Calculated properties

r²SCAN+rVV10 run on C₁₆H₁₄Br₂CuN₂O₄ (space group C2/c, no. 15) finished: hole mass (along b) = 1.1 m_e, hole mass (at 2° from [101]) = 39 m_e